DFT results

amorphous O-Sr-Ti (20 at.% Sr and 20 at.% Ti, balance O), Li interstitial defect, average over sites / r2SCAN meta-GGA (remark: the same calculation in HSE06 failed its lab check; a learned potential made the glass) / transition level above valence band (+1/0) 3.26 eV